Calculated properties

| Crystal | Space group | Theory | Incompressibility [GPa] |
|---|---|---|---|
| Ca2Pd2Ru2SiGe3 | C2, No. 5 | PET-OMat-S (machine-learned potential) | 100 |
| GaAl2As2P | Cm, No. 8 | GGA-PBEsol | 76 |
| ZrNbGeS6 | P3m1, No. 156 | rVV10 | 42 |
| TaNb | Fd-3m | MACE-MPA-0 (machine-learned potential) | 174 |
| Ti2NiPtGe2 | P-4m2, No. 115 | PET-OMAD-S (machine-learned potential) | 152 |
| NaTlTeSe4 | Cm, No. 8 | MACE-MPA-0 (machine-learned potential) | 17 |
| Mg2Cd4SeS3Te2 | P1 | GGA-PBEsol | 50 |
| SrZn2PtGe | I4mm, No. 107 | GGA-PBEsol | 82 |